ordered InSe0.5S0.5 (P-3m1) (at a (0001) biaxial strain of -1.5%) was studied in HSE06@PBE, where its calculated widest DOS gap near the Fermi level E_F equals 1.513 eV and its calculated gap between the highest occupied and lowest unoccupied levels equals 1.513 eV. Within DFT (r2SCAN), neutral antisite Nb on the Si sublattice (site 2 of 2) in NbTaTi2Si4 (Pmmm) (supercell size: 32 atoms, reference: pure elements) is found to have a formation enthalpy of 1.01 eV. ordered Sc0.5Ga0.5N(11-20) surface (P3m1) (8.5 Å thick) was studied in DFT (PBE), where its electron affinity equals 2.58 eV. Within DFT (r2SCAN), Ge2Si7C3 (Cm) is found to have a unit-cell edge length a of 12.97 angstrom, a lattice parameter b of 3.466 angstrom and a cell length c of 8.565 angstrom. LiBi7SbInTe14 (Pm) was studied in MACE-MPA-0+D3(BJ) (machine-learned potential), where its E_form equals -0.30 eV atom⁻¹. Within rSCAN, N substituting for C (site 2 of 3) in 6H-SiC (P63mc) (1 in 24) is found to have a calculated widest DOS gap near the Fermi level E_F of 1.693 eV and a calculated gap between the highest occupied and lowest unoccupied levels of 0.000 eV. In experiments on undoped SiC (6H, P63mc), the band gap is 2.9 eV (300 K, indirect). A nanosheet of MoSSe (C2/m) (1L nanosheet) was studied in rev-vdW-DF2, where its electron affinity equals 4.10 eV. Within DFT (PBE), a neutral In-on-Y antisite (site 1 of 2) in Y2Sc3InN6 (Cm) (24-atom cell, from the pure elements) (remark: doubtful: it includes the strain energy of another functional's geometry) is found to have a formation enthalpy of 4.09 eV.